| crystal | space group | system | functional | result |
|---|---|---|---|---|
| SnWO$_3$F$_2$ | P1, triclinic | - | r2SCAN | computed Kane energy parameter of the lowest vertical band-to-band transition 0.08 eV |
| Rb2ZnO2 | I4/mmm | gap: HSE06, wavelength: 291, thickness: 500 | r²SCAN+rVV10 | computed Kane energy parameter of the lowest vertical band-to-band transition 0.00 eV |
| ScAc$_3$O$_6$ | R3, rhombohedral | - | r2SCAN | computed Kane energy parameter of the lowest vertical band-to-band transition 2.35 eV |
| NaSn$_2$Br$_5$ | P2$_1$/m, monoclinic | - | r²SCAN+rVV10 | computed Kane energy parameter of the lowest vertical band-to-band transition 0.00 eV |
| W$_4$P$_4$Se$_5$S$_6$ | P3, trigonal | - | r²SCAN+rVV10 | computed Kane energy parameter of the lowest vertical band-to-band transition 2.77 eV |
| Sr2NBr | R-3m | - | r2SCAN | computed Kane energy parameter of the lowest vertical band-to-band transition 0.51 eV |
| Ca$_2$TiSnO$_6$ | P2$_1$/c, monoclinic | - | r2SCAN | computed Kane energy parameter of the lowest vertical band-to-band transition 0.62 eV |
| NbOCl$_2$ | Fddd, orthorhombic | gap: HSE06, wavelength: 420, thickness: 500 | r²SCAN+rVV10 | computed Kane energy parameter of the lowest vertical band-to-band transition 0.01 eV |
| KN$_3$ | C2/m, monoclinic | gap: HSE06, wavelength: 589, thickness: 500 | r²SCAN+rVV10 | computed Kane energy parameter of the lowest vertical band-to-band transition 0.27 eV |
| RaBeCl$_4$ | I4$_1$/a, tetragonal | gap: HSE06, wavelength: 589, thickness: 500 | r²SCAN+rVV10 | computed Kane energy parameter of the lowest vertical band-to-band transition 2.61 eV |
| LiAgNb$_2$O$_6$ | Cc, monoclinic | gap: HSE06, wavelength: 1310, thickness: 500 | r²SCAN+rVV10 | computed Kane energy parameter of the lowest vertical band-to-band transition 0.16 eV |
| SrTiCl$_6$ | P4$_2$/m, tetragonal | - | r²SCAN+rVV10 | computed Kane energy parameter of the lowest vertical band-to-band transition 0.00 eV |
| Zn$_4$N$_2$Te | I-4, tetragonal | - | r2SCAN | computed Kane energy parameter of the lowest vertical band-to-band transition 4.77 eV; computed absorption onset relative to the band gap 0.29 eV |
| Y$_2$Se$_3$ | Pnma, orthorhombic | - | r²SCAN+rVV10 | computed Kane energy parameter of the lowest vertical band-to-band transition 0.00 eV |
| Sr7Ag2Al12O24 | R3m | - | r2SCAN | computed Kane energy parameter of the lowest vertical band-to-band transition 2.95 eV |
| ZrTiO$_4$ | I4$_1$/amd, tetragonal | - | r2SCAN | computed Kane energy parameter of the lowest vertical band-to-band transition 0.00 eV |